First-principles data

r²SCAN with spin–orbit coupling predicts that MnRh4Ga3 [Pmmm] has a magnetic anisotropy constant of 0.065 MJ/m³, a magnetic anisotropy energy of 0.044 meV per magnetic atom, a magnetic anisotropy field of 0.32 T, a magnetic hardness parameter of 0.57 and a bound on the energy product of 51 kJ/m³.

r²SCAN with spin–orbit coupling gives Fe5GaAl2 [I4/mmm, no. 139] a magnetic anisotropy constant of -0.31 MJ/m³ and a magnetic anisotropy energy of -0.039 meV per magnetic atom.

r²SCAN with spin–orbit coupling predicts that CrPt2Cu [I4/mmm, no. 139] has a magnetic anisotropy constant of 3.96 MJ/m³ and a magnetic anisotropy energy of 1.4 meV per magnetic atom.

r²SCAN with spin–orbit coupling gives CrMn2Ir5 [Pbam, no. 55] a magnetic anisotropy constant of 0.31 MJ/m³ and a magnetic anisotropy energy of 0.071 meV per magnetic atom.

r²SCAN with spin–orbit coupling gives Fe5IrSi2 [P-4m2, no. 115] a magnetic anisotropy constant of -0.18 MJ/m³ and a magnetic anisotropy energy of -0.021 meV per magnetic atom.

r²SCAN with spin–orbit coupling gives TiCo2Ga5 [I4/mmm, no. 139] a magnetic anisotropy constant of -0.078 MJ/m³ and a magnetic anisotropy energy of -0.018 meV per magnetic atom.

r²SCAN with spin–orbit coupling gives Fe2AlSi [P4/mmm, no. 123] a magnetic anisotropy constant of -0.023 MJ/m³ and a magnetic anisotropy energy of -0.0030 meV per magnetic atom.

r²SCAN with spin–orbit coupling gives MnFe3 [P4/mmm] a magnetic anisotropy constant of -1.93 MJ/m³ and a magnetic anisotropy energy of -0.15 meV per magnetic atom.